When RuNiCu2 [Cm] is calculated with r2SCAN, the near-Fermi-level density of states (DOS, window half-width ≈ 0.2 eV) is 0.807 states/eV per atom, the mean Fermi speed is 2.494 10⁵ m/s, the spin polarization near the Fermi level is -47.75 % and the highest spin magnetic moment among all atomic sites is 0.646 Bohr magnetons.

When NbWS4 [P-6m2] (+0.5% biaxial strain in the (0001) plane) is calculated with LAK, the near-Fermi-level density of states (DOS, window half-width ≈ 0.2 eV) is 0.427 states/eV per atom.

When InMgB₂C₂ [Pmm2] is calculated with PBEsol, the near-Fermi-level density of states (DOS, window half-width ≈ 0.2 eV) is 0.178 states/eV per atom.

When Ru₆GeAs [R-3m] is calculated with LAK, the near-Fermi-level density of states (DOS, window half-width ≈ 0.2 eV) is 1.128 states/eV per atom.